DFT results

| formula | symmetry | case | theory | lowest optical phonon at the zone centre (negative if imaginary) [cm⁻¹] | mean electronic relative permittivity | long-wavelength refractive index (mean over directions) | birefringence (extraordinary less ordinary index) |
|---|---|---|---|---|---|---|---|
| hexagonal AlHNaP | P6₃mc | at 5 GPa | r2SCAN | 103.8 | 5.432 | 2.331 | -0.343 |